Task: estimate the r²SCAN result for Mn2Ir5SnB2 in P4/mbm.
Answer: formation energy -0.36 eV/atom

Q: What does r2SCAN shifted to the HSE06 gap give for alpha-bismuth tetratitanate?
A: The onset of direct absorption at 1 per μm is 4.20 eV, the calculated onset above band gap is 0.60 eV, the onset of direct absorption at 10 per μm is 4.58 eV, the direct absorption at 589 nm is 0.00 per μm and the efficiency of an ideal solar cell 0.5 μm thick by direct absorption is 0.0 %.

Task: estimate the r²SCAN result for Ba2Au3In4Sb in P-4m2.
Answer: interband ε2 (3 eV) 12 and interband ε2 (5 eV) 5.7

Task: estimate the r²SCAN result for Fr2KAuF6 in Fm-3m.
Answer: electron density of states mass 24 m_e, effective density of conduction states at 300 K 2.9e+21 per cm³, distance to the next conduction band of its spin 0.00 eV, hole density of states mass 35 m_e, effective density of valence states at 300 K 5.2e+21 per cm³ and distance to the next valence band of its spin 0.00 eV